| formula | symmetry | case | functional | remark | ionization energy [eV] | expt. |
|---|---|---|---|---|---|---|
| ordered Sn₀.₇₅Ge₀.₂₅O₂ | Immm | (010) surface plane, 9.9 Å thick | LDA | - | 7.38 | - |
| ZrTiSnS₆ | R3 | free-standing 2D crystal, 2-layer slab | rVV10 | doubtful: the cells may differ in a second way, such as a distortion that only some of them made, so their differences needn't come from the stated change | 6.63 | - |
| hexagonal CdTe | - | (101̄0) surface plane, 11.9 Å thick | r2SCAN+rVV10 | - | 5.56 | CdTe (F-43m): ionisation energy = 5.9 eV (sum of gap and electron affinity) |
| HgSbTeI | Cm | (010) surface plane, 8.5 Å thick | HISS | - | 5.70 | - |
| AgTl2CrCl6 | C2/m | (010) surface, 13.8 Å film | HISS | - | 8.00 | - |
| RbAlS₂ | Ama2 | (110) surface plane, 10.5 Å thick | PBEsol | - | 5.46 | - |
| ordered In₀.₂₅Al₀.₇₅As₀.₂₅Sb₀.₇₅ | Cm | (010) surface plane, 6.5 Å thick | HSE06 | - | 5.34 | - |
| ordered ZnSe₀.₄Te₀.₆ | Imm2 | (100) surface plane, 8.3 Å thick | HSE06 | - | 5.97 | - |
| Ba2CdB2O6 | - | (100) film, about 8 Å thick, with Ca for the outermost Ba | PBEsol | - | 5.38 | - |
| SrGeTeO₆ | P312 | (112̄0) surface plane, 5.1 Å thick | r²SCAN | - | 6.24 | - |
| ordered PbSe₀.₅Te₀.₅ | I4₁/amd | (100) surface plane, 6.3 Å thick | PBEsol | - | 4.39 | - |
| ordered Sn₀.₅Ge₀.₅Bi₂Te₄ | P2/m | free-standing 2D crystal, 1L | r²SCAN | - | 5.05 | - |
| NbTeSeI2 | C2/m | sheet, 2 layers | HSE06+D3 | - | 5.34 | - |
| SrIn₂SnO₆ | R3̄ | (112̄0) surface plane, 8.3 Å thick | HSE06 | - | 7.34 | - |
| MgPb₂S₂Se | P3m1 | (112̄0) surface plane, 6.1 Å thick | r²SCAN | - | 4.81 | - |
| InSbSe₃ | P3m1 | free-standing 2D crystal, 2-layer slab | HLE17 | doubtful | 6.38 | - |